Zr7C3Se6 (C2/m) by DFT-r2SCAN → energy of formation -1.38 eV per atom
Ac2MgGeO6(3 1 -1) (C2/m) by DFT-r2SCAN → ionization potential 6.14 eV
W2Ni15GaSb2 (R-3m) by DFT-r2SCAN → bulk modulus 215 GPa
ZrOSe (P213), point defect N_O by r2SCAN, against HSE06's band edges → defect's donor level, below the conduction-band bottom 2.51 eV, dopant acceptor level above the valence-band top 0.44 eV, defect's deepest level, from the nearer band edge 0.44 eV
Te4S2O13 (Pm) by r2SCAN+D4 → exfoliation energy 30.8 meV/Å², exfoliation energy without the dispersion term 18.1 meV/Å²
Ga3Al5Ge6SiAs9(0 1 0) (Cm) by DFT-r2SCAN (remark: on (010), N next to Al, H to Ge) → barrier to splitting adsorbed NH3 in r2SCAN 0.89 eV, transition-state energy for splitting NH3 in r2SCAN -0.74 eV, energy of NH3's fragments side by side in r2SCAN -1.36 eV
ordered Hg0.25Cd0.75Te (I-42m) by DFT-HSE06 → computed least direct gap 1.15 eV, computed band gap with spin-orbit coupling 0.85 eV [experiment: Hg0.25Cd0.75Te (alloy, F-43m): optical gap 1.03 eV (film, electrodeposited, annealed at 300 C, optical absorption), optical gap 1.15 eV (film, electrodeposited as x = 0.72, annealed at 300 C with Hg loss, optical absorption)]
CaTa2O4(0 1 0) (Pmm2) by DFT-r2SCAN → surface energy 1.03 J/m²